Simulation summary

LaAgCuAl3 in P-6m2
functional: r2SCAN meta-GGA
crystal density: 5.781 g/cm³
mean nearest-neighbour distance: 2.730 angstrom
cell parameter a: 5.540 angstrom
length of lattice vector c: 4.228 angstrom
mean distance between the aluminum site and the 8 closest atoms: 2.710 angstrom

Mn₂AsPSe₈ in P1̄
functional: PBEsol+DMFT
max. long-lived d moment (PM state): 2.718 Bohr magnetons
largest instantaneous d-shell moment m_inst: 3.052 Bohr magnetons

K₃H₂F in Immm, 3 GPa
functional: DFT (PBEsol)
remark: without LO-TO splitting
highest-frequency Γ mode without LO–TO splitting: 786 cm-1

LiTaPtZn in F-43m
functional: DFT (PBEsol)
calculated Eg: 0.92 eV